{"formula": "amorphous SiO2 film surface with an areal OH density of 4.1/nm²", "case": "reaction O-[C3H9Si]* + MoO2Cl2 → O-MoO2Cl* + [C3H9Si]Cl at a full inhibitor layer of hexamethyldisilazane (bound by SiMe3(NHSiMe3) + H* → SiC3H9* + SiC3H11N; 2.8 per nm²), less one molecule per cell,, at a gas pressure of 10 Pa, in a 1.45 nm² simulation cell", "xc": "transition-state theory on optB88-vdW//r2SCAN+rVV10", "remark": "not checked against measurements; one patch of a glass that a learned potential made; the slab has a lower form; with estimated vibrations", "log10 of the rate constant of the reaction from the adsorbed state in s⁻¹ (400 °C)": 1.2}
{"formula": "hydroxylated m-ZrO2(-111), bridging OH coverage 4.5 nm⁻²", "case": "reaction O-H* + HfCpCl3 → O-Hf(C5H5)Cl2* + HCl (HfCpCl3 = trichloro(cyclopentadienyl)hafnium), at a gas pressure of 10 Pa, in a 1.33 nm² simulation cell", "xc": "transition-state theory on HSE06-D3(BJ)//r2SCAN+rVV10", "remark": "r2SCAN+rVV10 missed its lab check on sticking probabilities; a higher saddle may lie on the way; an unconfirmed saddle; an upper limit; includes a rearrangement of the surface; with estimated vibrations", "log10 of the rate constant of the reaction from the adsorbed state in s⁻¹ (250 °C)": -3.6}